Computed values

compound & symmetry & system & theory & remark & result \\
\hline
alpha-quartz silica & - & pair made of a carbon substitutional on oxygen and a phosphorus substitutional on silicon, charge +1, spin 1, about C1 symmetry, nucleus: O with 2 Si at 1.60 to 1.62 Å, 2.79 Å from the atom with the most spin & r2SCAN on HSE06 geometries & - & ¹⁷O quadrupolar coupling constant C$_{Q}$ -5.00 MHz; site spin magnetisation (Voronoi-cell integration) 0.030 electrons \\
reaction Si(CH3)(OC(CF3)(CHC(CF3)(O)))* → hfac* + SiCH3* on Ir(111) & - & hfac: hexafluoroacetylacetonate & harmonic transition-state theory on rev-vdW-DF2 & this method missed its lab check on barriers & log10(k$_{1}$/s⁻¹), forward step, T = 200 °C 7.1; log10(k$_{1}$/s⁻¹), forward step, T = 300 °C 8.2; log10(k$_{1}$/s⁻¹), forward step, T = 400 °C 9.0; base-10 logarithm of the per-site reverse rate constant in s⁻¹ at 300 °C and unit coverages 10.3 \\
6-cation-layer free-standing (001) slab of C2/m θ-Al$_{2}$O$_{3}$ & - & indexed on a 11.8 × 2.9 × 5.6 Å cell, 2×1 cell, with 2 NH3 taken up on each face per 34 Å² cell & r2SCAN+rVV10 & not checked against measurements & eff. coordination no., cation layer 1 from the surface, avg. of both faces 4.9; eff. coordination no., cation layer 2 from the surface, avg. of both faces 4.9; eff. coordination no., cation layer 3 from the surface, avg. of both faces 4.9 \\
Rh(cyclo[CCHCHCHCH])(CH$_{2}$CHCHCH$_{2}$) on Rh(211) & - & - & rev-vdW-DF2 & - & Bader charge on the adsorbate (net) -0.29 e; adsorbate-induced work function change, one adsorbate per 1.78 nm² -0.68 eV; highest-frequency harmonic mode of the adsorbate 3112 cm^-1 \\
InGaZnO$_{4}$ (amorphous, low density, 4.75 g/cm³) & - & O atom (bonded to 1 In, 1 Ga and 1 Zn; 3.86 Å from the defect) at an O vacancy holding one H (charge -1; as H on metal; the missing O was bonded to 2 In, 1 Ga and 1 Zn; nearest metals Ga at 1.7 Å, Zn at 2.6 Å, In at 2.6 Å, In at 3.0 Å and Zn at 3.4 Å) & r²SCAN & not checked against measurements; a learned potential made the glass; it may ionize in a larger cell; metals trap two of the electrons, and in HSE06 such forms are almost never as stable as charge +1; includes a lasting rearrangement of the glass; without the cell's charged background, about 0.2 eV higher per unit of positive charge; with the core hole its sign may differ & initial-state O 1s core-level binding energy shift relative to the O average in the defect-free film -0.32 eV; initial-state O 1s core-level binding energy shift relative to the same atom in the defect-free structure -0.41 eV \\
c-silicon & - & pair made of a germanium substitutional and hydrogen in an interstitial position, charge 0, spin 1/2, about C3v symmetry, nucleus: Ge with 1 H at 1.71 Å and 3 Si at 2.36 Å, part of the defect and with the most spin & DD-PBE0 on HSE06 geometries & this charge is never the stable one; probably depends on the cell's size & site spin magnetisation (Voronoi-cell integration) 0.140 electrons \\
Mo self-diffusion along the Σ3 (112)[1-10] symmetric tilt grain boundary in bcc Mo & - & - & RPBE & the same calculation in r2SCAN missed its lab check & E$_{a}$ along [1$\bar{1}$0], with any defect formation energy included 3.67 eV; E$_{a}$ along [11$\bar{1}$], with any defect formation energy included 3.46 eV \\
β-Si$_{3}$N$_{4}$(0001) terminated with 6.0 NH$_{2}$ and 6.0 NH groups per nm² & - & reaction N-Hf(NH2)2(NEtMe)* + NH3 → N-Hf(NH2)3* + HNEtMe (co-reactant's ligand exchange; following N-H* + Hf(NEtMe)4 → N-Hf(NEtMe)3* + HNEtMe and then N-Hf(NEtMe)3* + NH3 → N-Hf(NH2)(NEtMe)2* + HNEtMe and then N-Hf(NH2)(NEtMe)2* + NH3 → N-Hf(NH2)2(NEtMe)* + HNEtMe; the grafted Hf is bonded to one NH and one NH2 of the surface), 1.50 nm² cell & transition-state theory on ωB97M-V//r2SCAN+rVV10 & r2SCAN+rVV10 missed its lab check on barriers & log10 of the surface reaction rate constant in s⁻¹, starting from the adsorbed state, at 300 °C 5.6; log10 of the surface reaction rate constant in s⁻¹, starting from the adsorbed state, at 400 °C 6.6 \\
bare Cu(111) surface & - & ordered monolayer of the phosphonic acid C6H2F5O3P (R-PO(OH)2 → RPO3H* + ½ H2, R = pentafluorophenyl), 3.04 molecules per nm², 1 per cell & rev-vdW-DF2 & - & average number of bonds to the surface 3 per molecule; mean molecule–substrate oxygen–copper bond distance 2.18 Å \\
single oxygen vacancy near the interface between (100)-oriented orthorhombic Hf$_{0.5}$Zr$_{0.5}$O$_{2}$ and the amorphous SiO$_{2}$ beneath it & - & 0.7 Å into the orthorhombic Hf0.5Zr0.5O2 from interface 1, at a site bonded to 1 Hf + 1 Zr & HSE06 & one site in one model; this method missed its lab check & isotropic Zr-91 hyperfine coupling constant of the atom with the largest spin density, charge state +1 -210.6 MHz \\
non-crystalline In–Ga–Zn oxide with [In]:[Ga]:[Zn] = 1:3:2 & - & In atom (neighbours O at 2.05, 2.11, 2.13 and 2.29 Å; nearest metal Ga at 2.90 Å; 4.99 Å from the defect) with the most spin in its sphere at an O vacancy (charge +1; the missing O was bonded to 2 Ga and 1 Zn; nearest metals Zn at 2.0 Å, Ga at 2.3 Å, Ga at 2.4 Å, Ga at 3.0 Å and In at 3.4 Å) & HSE06 on r2SCAN geometries & not checked against measurements; a learned potential made the glass; this method's Ga and In couplings were 30 to 70% too small in two measured radicals; the isotropic part lacks core polarization; this form is never the stable one in HSE06 & isotropic part of the ¹¹⁵In hyperfine tensor 2685 MHz; principal value of A(¹¹⁵In) with the smallest magnitude 2623 MHz; principal value of A(¹¹⁵In) with the second-largest magnitude 2629 MHz; principal hyperfine parameter A$_{ii}$ of ¹¹⁵In (largest in magnitude) 2803 MHz \\
V_O–H complex near the a-HfO$_{2}$/a-In$_{3}$GaZn$_{2}$O$_{8}$ interface & - & 6.4 Å into the amorphous In3GaZn2O8 from interface 1 & TASK & one site in one model; the glass itself may hold the carrier; the passivant doesn't stay bonded at the defect; a nearby site is lower; a lower state of another sort isn't counted; the same calculation in HSE06 missed its lab check & ε(+3/+1) − E$_{VBM}$, a-In$_{3}$GaZn$_{2}$O$_{8}$ 1.66 eV \\
insertion channel of the gas-phase SiH$_{2}$ + Ti(CH$_{3}$)Cl$_{3}$ reaction leading to Ti(SiH$_{2}$Cl)(CH$_{3}$)Cl$_{2}$ & - & - & r2SCAN-D4//ωB97X-D3(BJ) & the same calculation in ωB97M-V missed its lab check on transition metals' reaction enthalpies & ΔH of reaction at 298 K -137.1 kJ/mol \\
gaseous NCC & - & - & ωB97M-V//ωB97X-D3(BJ) & not checked against measurements & AIE 10.88 eV \\
AlMe3 adsorbed on 4H-SiC(0001), with one OH on each top Si atom & - & coverage 1.02 per nm², intact & RPBE-D3//r2SCAN+rVV10 & not checked against measurements; an idealized termination; counts from the monomer, though the vapour can be largely dimers & E$_{slab}$+ads − E$_{slab}$ − E$_{ads}$,free -0.57 eV \\
the gas-phase ion-pair formation e⁻ + HNCO → HNC⁺ + O⁻ + e⁻ & - & parent molecule: isocyanic acid & CCSD(T)//ωB97X-D3(BJ) & not checked against measurements & thermochemical reaction threshold ΔE(0 K) 16.28 eV \\
Al(N(CH3)2)I2 adsorbed on Al-terminated Al3Ti(110) & - & - & rev-vdW-DF2 & this method missed its lab check on binding energies & adsorption free energy in the harmonic approximation at 200 °C and 10 Pa -1.22 eV; adsorption free energy in the harmonic approximation at 300 °C and 10 Pa -0.92 eV; adsorption free energy in the harmonic approximation at 400 °C and 10 Pa -0.63 eV \\
gaseous InBr2(PMe3) & - & name: dibromo(trimethylphosphine)indium & ωB97M-V//ωB97X-D3(BJ) & not checked against measurements & AIE 6.22 eV \\
gas-phase dissociation InMe2(NEt2)⁺ → InMe2 + NEt2⁺ (rearranged) & - & - & ωB97M-V//ωB97X-D3(BJ) & not checked against measurements & 0 K dissociation energy 1.01 eV \\
ordered Hf$_{0.5}$Zr$_{0.5}$O$_{2}$ & Pc, No. 7 & hafnium monovacancy, polar orthorhombic phase, Hf and Zr in alternate (001) planes, charge -1, spin 1/2, about C1 symmetry, nucleus: O with 1 O at 1.32 Å, 1 Hf at 2.26 Å and 1 Zr at 2.42 Å, 1.32 Å from the atom with the most spin & HSE06 & the state is in doubt & principal component of A(¹⁷O) with the smallest absolute value 18.9 MHz; intermediate-magnitude principal value of the ¹⁷O hyperfine tensor 23.7 MHz; largest-magnitude principal value of the ¹⁷O hyperfine tensor -157 MHz; core correction A$_{1c}$ to the ¹⁷O Fermi-contact hyperfine coupling 47.8 MHz \\
AlN (aluminum nitride) & P6$_{3}$mc, No. 186 & ordered alloy with B on 1 of 8 Al sites, wurtzite structure, neutral Al7BN8 cell of symmetry P3m1, in tension along [0001], other stresses relaxed & GGA-PBEsol & - & tensile stress (true) at 1% extension 3.35 GPa; tensile stress (true) at 2.5% extension 8.56 GPa; tensile stress (true) at 5% extension 17.3 GPa; tensile stress (true) at 7.5% extension 25.3 GPa; tensile stress (true) at 8.8% extension 28.7 GPa; tensile stress (true) at 10% extension 29.7 GPa \\
aqueous conversion of [Hf(C4H3O6)(OH)(H2O)3] (capped octahedral, singlet, ligand bound by 1 alcohol O and 2 carboxyl O, protonated at alcohol O) to [Hf(C4H4O6)(OH)2(H2O)] (octahedral, singlet, ligand bound by 1 alcohol OH and 2 carboxyl O, protonated at alcohol O and coordinated alcohol O) & - & balanced by liquid water; ligand, in any protonation state: L-tartrate & r2SCAN-D4/SMD//B3LYP-D4 with no outer waters & not checked against measurements & change in standard Gibbs free energy at 25 °C 1.2 kJ/mol \\
gas-phase dissociative electron attachment e⁻ + PhCF3 → Ph + CF3⁻ & - & parent molecule: trifluoromethylbenzene & PBE0-D3(BJ)//ωB97X-D3(BJ) & not checked against measurements & thermochemical reaction threshold ΔE(0 K) 3.04 eV \\
aqueous cleavage of the Si-Si bond of SiH2(OH)-SiH2CH3 (a cluster model of carbon-doped silicon) by HF2⁻ & - & 3 further explicit waters, etchant at 1 mol/L, associative path & LC-ωPBE-D3(BJ)/SMD//B3LYP-D4 & this method missed its lab check; the change with temperature is unreliable & decadic logarithm of the Eyring–Polanyi rate per bond in s⁻¹ at 80 °C with etchant at 1 mol dm⁻³ -5.0 \\
gas-phase dissociation ZrCp2Me2⁻ → ZrCpMe2⁻ + Cp & - & - & ωB97M-V//ωB97X-D3(BJ) & not checked against measurements; a ground state's spin is unsure & 0 K dissociation energy 4.23 eV \\
SiCl$_{2}$N(C(CH$_{3}$)(NCH(CH$_{3}$)$_{2}$))(CH(CH$_{3}$)$_{2}$) on Si-terminated CoSi$_{2}$(111) & - & - & rev-vdW-DF2 & this method missed its lab check & formation energy relative to CH$_{4}$(g), NH$_{3}$(g), SiH$_{4}$(g), HCl(g) and H$_{2}$(g) 2.72 eV \\
cubic diamond (carbon) & - & carbon self-interstitial, in its lowest form at each charge & DD-r2SCAN & - & defect relaxation volume in charge state +1 at E$_{F}$ = E$_{VBM}$ 10.4 Å^3; relaxation volume of the defect with charge +1, electron chemical potential at the CBM 11.3 Å^3; lower bound over defect orientations of the formation energy change per unit tensile biaxial strain in the (001) plane, charge +1, Fermi level at VBM -799 meV/%; biaxial strain coefficient of the defect formation energy ((001) plane, tensile positive), highest value over all orientations, charge state +1, Fermi energy at the valence-band edge -235 meV/%; rate of change of the formation energy with uniaxial-stress tensile strain along [110], q = +1, Fermi energy at the valence band edge, lowest value over orientations -395 meV/%; formation energy change per unit tensile strain under [110] uniaxial stress, highest value over orientations, q = +1, E$_{F}$ at the valence band maximum -117 meV/% \\
the third transition state in the aqueous cleavage of the Ge-O bond of Ge(OH)3-OSiH3 (a cluster model of SiGe's oxide) by HF with H3O⁺ & - & 3 further explicit waters, etchant at 1 mol/L, its parts already together, associative path; at this point: Ge-O breaks & B3LYP-D4/C-PCM & - & distance between the central Ge and the leaving O 2.701 Å; imaginary frequency magnitude 56 cm^-1 \\
YAl3N4 & Cm & S on N's site, an ordered alloy, on the 2a site with 4 Al neighbours at a mean 2.02 Å, with the pure elements as reservoirs & r2SCAN with HSE06 band edges & not converged with the cell's size; not checked against measurements & energy of defect formation with the Fermi level at the gap centre -1.18 eV; defect charge state q (E$_{F}$ at midgap) 1 e \\
free pair of neutral molybdenum and ruthenium atoms & - & lowest electronic state found, spin-unrestricted & scalar-relativistic r2SCAN & - & twice the total spin projection (2S_z) at 1 Å 2; twice the total spin projection (2S_z) at 1.2 Å 2; twice the total spin projection (2S_z) at 1.3 Å 2; twice the total spin projection (2S_z) at 1.4 Å 2; twice the total spin projection (2S_z) at 1.8 Å 2 \\
loss of F⁻ from CF$_{3}$ on gas-phase electron attachment to leave neutral CF$_{2}$ & - & - & ωB97M-V//ωB97X-D3(BJ) & not checked against measurements & thermochemical reaction threshold ΔE(0 K) 0.20 eV \\
adsorbed MoCl$_{5}$ on silicon-terminated MoSi$_{2}$(10$\bar{1}$1) (hexagonal polymorph) & - & - & RPBE//rev-vdW-DF2 & the same calculation in rev-vdW-DF2 missed its lab check on binding energies; the surface itself rearranges & adsorption free energy in the harmonic approximation at 200 °C and 10 Pa 0.38 eV; adsorption free energy in the harmonic approximation at 300 °C and 10 Pa 0.68 eV; adsorption free energy in the harmonic approximation at 400 °C and 10 Pa 0.98 eV \\